Computed values

WMo3Se2Te6 (P3m1) (-2.4% biaxial strain in the (0001) plane) was studied in r2SCAN+rVV10, where its strain normal to the (0001) plane equals 1.233 %.
Within DFT (PBEsol), SrCaMg4 (P63mc) (biaxial ε∥ = -4.5%, (0001) plane) is found to have a strain normal to the (0001) plane of 3.703 %.
Within DFT (PBEsol), Zr5Al2C3 (R-3m) (biaxial ε∥ = +0.5%, (0001) plane) is found to have a strain normal to the (0001) plane of -0.285 %.
Within PBE+D3(BJ), W4SSe7 (P3m1) (biaxial ε∥ = +1%, (0001) plane) is found to have a strain normal to the (0001) plane of -0.358 %.